Simulation summary

Formula & Space group & System & Functional & Remark & Result \\
\hline
Hg2Zn3S2Te3 & R3m & +4.5% shear strain between [1-100] and [11-20] & Stillinger-Weber (force field) & - & E_strain 4.059 meV atom⁻¹; stress in shear 1.104 GPa \\
WO3 (tungsten trioxide) & P-421m & -2.25% biaxial (100) strain at constant perpendicular cell length & TM & doubtful: the cells may differ in a second way, such as a distortion that only some of them made, so their differences needn't come from the stated change & E_strain 8.971 meV atom⁻¹ \\
IrIn6 & P4/mmm & (001)-plane biaxial strain: -2% & r2SCAN+D3(BJ) & doubtful & E_strain 4.350 meV atom⁻¹ \\
Zn2OS & I-42d & (100)-plane biaxial strain: -3.6% & BEEF-vdW & - & E_strain 13.62 meV atom⁻¹; avg. in-plane stress (+ = tension) -3.857 GPa \\
LaPtSi & I41md & (001)-plane biaxial strain: -1.5% & PBEsol & doubtful & E_strain 4.749 meV atom⁻¹ \\
AlN & P42/mnm & +3% uniaxial strain along [110], other dimensions held & PET-MAD-S 1.6 (machine-learned potential) & - & E_strain 9.698 meV atom⁻¹; uniaxial normal stress (compression negative) 9.470 GPa \\
SrGaB2O6 & R-3 & -1% biaxial strain in the (0001) plane & PET-OMat-S (machine-learned potential) & - & E_strain 1.599 meV atom⁻¹; avg. in-plane stress (+ = tension) -2.195 GPa \\
GeBiTe2Se & C2 & (001)-plane biaxial strain: -1% & r2SCAN+D3(BJ) & - & E_strain 1.539 meV atom⁻¹; avg. in-plane stress (+ = tension) -0.768 GPa \\
InGa3P3Sb & Pm & +4.5% shear, axes [010] and [100] & PBEsol & - & E_strain 5.433 meV atom⁻¹; stress in shear 1.670 GPa \\
CsCdTlCl6 & P312 & (0001)-plane biaxial strain: -1.5% & PBEsol & - & E_strain 1.400 meV atom⁻¹; avg. in-plane stress (+ = tension) -0.441 GPa \\
Fr2CuAgTiS4 & C222 & [010] axis strained uniaxially by -2% & PBEsol & - & E_strain 1.295 meV atom⁻¹; uniaxial normal stress (compression negative) -0.822 GPa \\
KAgSe & P4/nmm & +3.6% shear strain between [001] and [110] & PBEsol & - & E_strain 1.290 meV atom⁻¹; stress in shear 0.460 GPa \\
AgCuZnGeTe4 & I-4 & +1.5% biaxial strain in the (001) plane & MACE-MPA-0 (machine-learned potential) & - & E_strain 1.634 meV atom⁻¹; avg. in-plane stress (+ = tension) 0.582 GPa \\
ordered Ga0.25Al0.75N & R-3m & (0001)-plane biaxial strain: -1% & PBEsol & - & E_strain 3.824 meV atom⁻¹; avg. in-plane stress (+ = tension) -7.170 GPa \\
HfZrSe2Te2 & Cm & (100)-plane biaxial strain: +3% & optPBE-vdW & - & E_strain 13.65 meV atom⁻¹; avg. in-plane stress (+ = tension) 2.536 GPa \\
AgAl3As2Te2 & P-4m2 & +1.6% biaxial (100) strain at constant perpendicular cell length & r2SCAN & - & E_strain 5.880 meV atom⁻¹; avg. in-plane stress (+ = tension) 2.131 GPa \\
Zr3SeS5 & R3 & (0001)-plane biaxial strain: -1% & rVV10 & - & E_strain 2.211 meV atom⁻¹; avg. in-plane stress (+ = tension) -1.522 GPa \\
HfTaIn4 & P4/mmm & (001)-plane biaxial strain: -2% & MACE-MPA-0 (machine-learned potential) & - & E_strain 9.382 meV atom⁻¹; avg. in-plane stress (+ = tension) -3.527 GPa \\
HfZrO4 & P-4m2 & +1.5% shear strain between [001] and [110] & r2SCAN & - & E_strain 0.167 meV atom⁻¹; stress in shear 0.317 GPa \\
ordered As2Se1.5Te1.5 & Cm & (100)-plane biaxial strain: -3% & r2SCAN+D3(BJ) & - & E_strain 16.57 meV atom⁻¹; avg. in-plane stress (+ = tension) -3.637 GPa \\
InAl3P3As & Pmm2 & (001)-plane biaxial strain: +1.5% & SevenNet-l3i5 (machine-learned potential) & - & E_strain 3.202 meV atom⁻¹; avg. in-plane stress (+ = tension) 1.492 GPa \\
Ba2WO5 & Pnma & +3.6% strain along the [100] axis, no transverse cell relaxation & PBEsol & doubtful: two programs disagree under PBEsol & E_strain 6.642 meV atom⁻¹ \\
RbHS & Cmcm & +2% biaxial strain in the (001) plane, other dimensions held & LDA & - & E_strain 1.789 meV atom⁻¹; avg. in-plane stress (+ = tension) 0.684 GPa \\
Ba2SrH3O3Br3 & R3 & +2% strain along the [11-20] axis, no transverse cell relaxation & r2SCAN & - & E_strain 1.687 meV atom⁻¹; uniaxial normal stress (compression negative) 1.261 GPa \\